DFT results

r2SCAN gives the (131) surface of V3GaO in Cmcm a surface formation energy of 1.7 J/m2. RPBE predicts that the (211) facet of CsK2 in Fd-3m, No. 227 has a surface formation energy of 0.1 J/m2. r2SCAN+rVV10 predicts that the (110) facet of ordered CuInTe1.5S0.5 in C2, No. 5 (remark: may be polar) has a surface formation energy of 0.6 J/m2. r2SCAN gives the (21-31) surface of La3MgAlS7 in P63 a surface formation energy of 0.8 J/m2. r2SCAN predicts that the (11-20) surface of Ta4V9 in R-3m has a surface formation energy of 2.7 J/m2. r2SCAN predicts that the (100) surface of FePdSb6 in Pn-3 (no spin) has a surface formation energy of 0.8 J/m2. r2SCAN+rVV10 predicts that the (10-10) surface of NiAs-type CoSb in P63/mmc has a surface formation energy of 1.5 J/m2. r2SCAN gives the (100) facet of Cu2ZnSnTe2Se2 in P1, No. 1 a surface formation energy of 0.4 J/m2.